TaGe (Immm, #71) by r2SCAN → density 12.11 g/cc, average distance from each atom to its closest neighbor 2.562 Å, lattice parameter a 3.424 Å, unit cell dimension b 5.157 Å, unit-cell parameter c 7.876 Å, minimum distance from Ta to any other atom 2.671 Å
ScCa2TaO6 (P4/mmm) by r2SCAN → density 5.162 g/cc, average distance from each atom to its closest neighbor 2.107 Å, lattice parameter a 4.000 Å, unit-cell parameter c 8.085 Å, average nearest-neighbor distance at the 12-coordinate Ca site 2.854 Å